DFT results

Compound & Symmetry & System & Theory & Remark & Result \\
\hline
decomposition of CH3CCH3* into CH3CCH2* and H* over the Mo/Si-terminated (110) facet of MoSi2 in its tetragonal phase & - & - & RPBE//rev-vdW-DF2 & not checked against measurements & energy change of the surface reaction, each species adsorbed on its own 0.15 eV \\
clean Rh(111) & - & Cl atom (bonded to 3 Rh of the surface) of the adsorbed product of the step MoOCl4 → MoOCl3* + Cl*, coverage 1.01 per nm² & RPBE ΔSCF on r2SCAN+rVV10 geometries & its lab check passed, but had no case like this; the product may have lower forms & BE(Cl 2p3/2) relative to the Fermi edge with single-line experimental calibration 198.58 eV \\
C-type (bixbyite) Y2O3(111) without adsorbates & - & O atom (in CHO2; bonded to C, and to Y of the surface) of reacted HCOOH (split into CHO2 (on Y) and H (on O)), coverage 0.52 per nm² & r2SCAN ΔSCF on r2SCAN+rVV10 geometries & its lab check passed, but had no case like this; other products may be lower & initial-state part of BE(O 1s) − BE(substrate O 1s) 1.86 eV \\
CaF2 (calcium fluoride) & No. 225 & (100) facet, fluorite-type structure, 16.3 Å slab, relaxed in the 1×1 cell, a cut that shares one atomic plane's atoms between the two sides, with F outermost on both sides, for the F atom 2.25 Å below the outermost atom & r2SCAN meta-GGA & may depend on the slab's thickness & atomic displacement along the outward surface normal from the bulk-truncated position 0.21 angstrom; lateral displacement relative to the bulk-terminated position 0.00 angstrom; Bader effective charge Q -0.84 e; minimum F-Ca distance 2.254 angstrom \\
amorphous oxide with a metal composition of In:Ga:Zn = 2:1:3 & - & O atom (bonded to 3 In and 1 Zn; 2.60 Å from the defect) at an O vacancy holding one H (charge -1; as H on metal; the missing O was bonded to 2 In and 2 Zn; nearest metals Zn at 1.5 Å, In at 1.7 Å, Zn at 2.1 Å, In at 2.5 Å and In at 3.5 Å) & r2SCAN meta-GGA & not checked against measurements; a learned potential made the glass; it may ionize in a larger cell; metals trap two of the electrons, and in HSE06 such forms are almost never as stable as charge +1; without the cell's charged background, about 0.2 eV higher per unit of positive charge; with the core hole its sign may differ & initial-state chemical shift of the O 1s binding energy from its mean in the defect-free film -0.45 eV; defect-induced initial-state shift in the O 1s binding energy of the same atom -0.07 eV \\
HfO2 & Pca21 & F on O's site next to Y on Hf's site, charge -1, spin 1/2, on the O site with 3 Hf at a mean 2.10 Å, about C1 symmetry, nucleus: Hf with 6 O at 2.07 to 2.40 Å and 1 F at 2.16 Å, with the most spin & HSE06 hybrid DFT & this charge is never the stable one; the electron may be partly the host's own & Voronoi spin population of the atom 0.276 electrons; PAW-sphere s spin population of the atom 0.002 electrons; p-projected spin magnetization within the atom's PAW sphere 0.003 electrons; Nd↑ − Nd↓ in the atom's PAW sphere 0.236 electrons \\
Ge (germanium) & - & (C_Ge–Bi_Ge) defect complex, at the measured lattice, charge 0, spin 1/2, about C3v symmetry, nucleus: Ge with 4 Ge at 2.43 to 2.45 Å, 6.61 Å from the atom with the most spin, mean of 3 alike & HSE06 hybrid DFT & the isotropic part lacks core polarization & ⁷³Ge principal hyperfine coupling constant of smallest magnitude -5.56 MHz; intermediate-magnitude principal value of the ⁷³Ge hyperfine tensor -5.96 MHz; ⁷³Ge principal hyperfine coupling constant (largest in magnitude) -7.66 MHz \\
SiO2 on polar-face GaN & - & N atom (bonded to 1 Ge at 1.89 Å and 3 Ga at 1.91 to 1.98 Å; bonded to the added Ge; 1.6 Å into the GaN from the interface at the Ga face (0001) of GaN) at a Ga dangling bond (backed by three N) with Ge in place of the Ga (charge +1; spin moment 1 μB; 0.7 Å into the GaN from the interface at the Ga face (0001) of GaN) in a stack & PBEsol ΔSCF on HSE06 geometries & atoms' shifts narrowly missed their lab check; one small model of the interface; the mean of any spin-split line & EB(N 1s, with defect) − EB(N 1s, same atom without defect) 0.94 eV \\
oxygen-vacancy–sulfur complex near the interface of an amorphous HfO2 film on amorphous SiO2 & - & 1.2 Å into the amorphous HfO2 from interface 1 & TASK & one site in one model; shallow levels aren't counted; the passivant doesn't stay bonded at the defect; the defect moves or rebonds away from this site; includes a wider rearrangement of the stack; a more oxidized form may be more stable & preferred charge state for a Fermi level at the valence band top of amorphous HfO2 6 e; equilibrium defect charge in the n-type limit, EF = EC of amorphous HfO2 0.00 e \\
interstitial F atom in the vicinity of the a-HfO2/a-InGaZn4O7 interface & - & 4.6 Å into the amorphous HfO2 from interface 1, bonded to 2 Hf at charge +1, bonded to 3 Hf at charge -1 & HISS & one site in one model; includes a wider rearrangement of the stack; involves a charge at which the stack's own anions bond to each other; its depth differs with its charge; the same calculation in HSE06 missed its lab check & +1/-1 trap level above the valence band edge of amorphous InGaZn4O7 1.94 eV \\
O interstitial in an amorphous Ga-Zn mixed oxide (Ga:Zn = 5:1 by moles of metal) & - & at a site where it rests at charge 0 as a peroxide ion, with O bonded to Ga at 1.89 Å, and O bonded to Ga at 1.93 Å, Ga at 1.96 Å, Fermi level at the conduction band minimum, against ½O2 & DD-PBE0 & a learned potential made the glass; not checked against measurements, and a related check on crystals missed; a single hole may be bound too weakly; one site in one model; a lower form of another sort isn't counted & formation energy of the defect in the -1 charge state -0.40 eV \\
Ti2N (dititanium nitride) & No. 136 & vacancy-mediated niobium diffusion, on Ti's site, paired with a vacancy of Ti & RPBE on r2SCAN geometries & not checked against measurements & Eb(solute–vacancy), with Eb > 0 for attraction 0.16 eV \\
alpha-quartz silica & - & (Hf_Si–Hf_Si) defect complex, in its lowest form at each charge & r2SCAN meta-GGA & the supercell may bias an open shell's anisotropy; not checked against measurements & dE_f/dε_∥ ((001) biaxial strain, tension positive, charge state -1, EF = E_VBM) -192 meV/%; strain derivative of the defect formation energy for uniaxial stress along [100] (tensile strain positive), charge state -1, EF at the VBM, minimum over defect orientations -129 meV/%; upper limit over orientations of the formation energy vs. tensile strain slope, uniaxial stress along [100], charge -1, Fermi energy at the valence band edge -50 meV/% \\
antiparallel bilayer of H-WTe2 on HfS2 midway between AbC AcA and AbC BaB stacking & - & sites lettered from the bottom, anions in capitals, strained to a common lattice & DFT-LDA & not checked against measurements; rough, as the gap is nearly or fully closed & energy relative to AbC AcA stacking 39.15 meV per unit cell; vertical distance between the nearest atomic planes of adjacent layers 3.199 angstrom; potential step (top vacuum minus bottom vacuum) 500.2 mV \\
reaction Mo(C6H6)(CO)3* + O* → Mo(cyclo[CCHCHCHCHCH])(CO)3* + OH* on Mo(110) precovered with 9.1 O per nm² & - & 1.75 nm² cell & RPBE//rev-vdW-DF2 & the barrier may be far too high, as the path may not begin at the reactant's lowest pose & Ea relative to separately adsorbed reactants 3.25 eV \\
Ti5Si3 & P63/mcm & N trapped at a vacancy of Ti, the lowest of the inequivalent Ti sites, N next to 5 Ti, including the vacancy's formation, N taken from N2 gas, removed Ti referred to the pure element & RPBE on rescaled r2SCAN geometries & not checked against measurements; a site further from the vacancy may bind it more & solution energy without ZPE correction 0.54 eV; solution energy including r2SCAN zero-point energy 0.55 eV \\